harmonic transition-state theory on rev-vdW-DF2 gives CH₂C(CH)CH₂O* + O* → CH₂C(C)CH₂O* + OH* on Ru(101̄5) (remark: this method missed its lab check on barriers) a lg(kf/s⁻¹) at 200 °C, site-normalised, unit coverages of 1.5, a lg(kf/s⁻¹) at 300 °C, site-normalised, unit coverages of 3.5, a lg(kf/s⁻¹) at 400 °C, site-normalised, unit coverages of 4.9 and a log10 of the reverse reaction rate per site in s⁻¹ at unit coverages and 300 °C of 0.2. harmonic transition-state theory on RPBE//rev-vdW-DF2 predicts that the reaction CH3CC* → CH2CC* + H* on Cu(111) has a log10 of the forward rate coefficient in s⁻¹ at 200 °C of -4.3, a log10 of the forward rate coefficient in s⁻¹ at 300 °C of -1.4, a log10 of the forward rate coefficient in s⁻¹ at 400 °C of 0.6 and a log10 of the reverse reaction rate per site in s⁻¹ at unit coverages and 300 °C of 7.4.